First-principles data

Within GAM, TiGeSi (space group Fdd2) is found to have a density of states within about 0.2 eV of the Fermi level of 0.358 states/eV per atom.
Within r²SCAN, Y₂CoRu₃P₄ (space group C222) is found to have a density of states within about 0.2 eV of the Fermi level of 0.461 states/eV per atom.
MnP-type PtGe (-0.75% isotropic strain within the (100) plane) was studied in GGA-PBEsol, where its density of states within about 0.2 eV of the Fermi level equals 0.237 states/eV per atom, its energy relative to the unstrained cell equals 1.106 meV/atom and its mean in-plane stress, positive in tension equals -1.523 GPa.
InGa₂Sn (space group P4/mmm) was studied in WC, where its density of states within about 0.2 eV of the Fermi level equals 0.445 states/eV per atom.
Within HISS, WRuNi₂ (space group I4/mmm) is found to have a density of states within about 0.2 eV of the Fermi level of 0.639 states/eV per atom, a shear modulus (Hill average) of 127.0 GPa, a Young's modulus (Hill average) of 335.2 GPa, an energy relative to the I-4m2 structure of 66.58 meV/atom, a Poisson's ratio (Hill average) of 0.320 and a longitudinal speed of sound in a polycrystal of 5.914 km/s.
NbTi₂SiC₄ (space group P3m1) was studied in GGA-PBEsol, where its density of states within about 0.2 eV of the Fermi level equals 0.324 states/eV per atom, its shear modulus (Hill average) equals 48.49 GPa, its Young's modulus (Hill average) equals 133.9 GPa, its elastic constant C11 equals 287.2 GPa, its elastic constant C12 equals 130.8 GPa and its elastic constant C13 equals 140.8 GPa.
Within r²SCAN+D3(BJ)+SOC, NbWGe₂Si₂ (space group C2/m) is found to have a density of states within about 0.2 eV of the Fermi level of 0.260 states/eV per atom.
Within LDA, ordered ScSb₀.₂As₀.₈ (space group Immm) is found to have a density of states within about 0.2 eV of the Fermi level of 0.163 states/eV per atom.
rock-salt InAs (space group Fm-3m) (-3% uniaxial strain along [110]) was studied in HSE, where its density of states within about 0.2 eV of the Fermi level equals 0.462 states/eV per atom, its mean Fermi velocity equals 8.855 10⁵ m/s and its uniaxial stress, positive in tension equals -2.171 GPa.
Within AM05, PdNO₂Br₆ (space group Cmmm) (pressure: 1.5 GPa) is found to have a density of states within about 0.2 eV of the Fermi level of 0.800 states/eV per atom.
Within rev-vdW-DF2, BaSrZn2Sn2 (space group P-3m1) is found to have a density of states within about 0.2 eV of the Fermi level of 0.239 states/eV per atom.
Ca₄TeSI₂ (space group P2/m) (with the lattice vectors of Ba₄TeSI₂) was studied in optB88-vdW, where its density of states within about 0.2 eV of the Fermi level equals 0.594 states/eV per atom.